Computed values

According to PET-OMat-S (machine-learned potential), HfInNiPt (F-43m) has a B0 of 161 GPa.
According to HSE06, Ba5Ca (P4/mmm) has a volume of 63 Å³ per atom.
According to r2SCAN, WMnFeAl (F-43m) has a N(E) within ~0.2 eV of EF of 0.141 states/eV per atom.
According to r²SCAN+rVV10, MgSn2GeO4 (I4mm) has a volume of 16 Å³ per atom.
According to MACE-MPA-0 (machine-learned potential), Al2GaLa2Sn (Amm2) has a maximum phonon frequency at Γ (simulation cell) of 346.3 cm^-1.
At the PET-OMat-S (machine-learned potential) level, MnP-type PdSi (remark: without LO-TO splitting) shows a highest-frequency Γ mode without LO–TO splitting of 359 cm^-1.
At the r2SCAN level, AgMgAlTe3 (Cm) shows a theoretical density of 4.713 g cm⁻³, an average nearest-neighbour interatomic distance of 2.669 Å, a lattice parameter along the a axis of 14.85 Å, a lattice constant b of 4.428 Å, a lattice parameter c of 6.443 Å and an interaxial angle β in the conventional cell of 115.6 °.
According to SCAN+rVV10, SbScSnTe4 (R3m) has an enthalpy of formation of -0.6 eV atom⁻¹.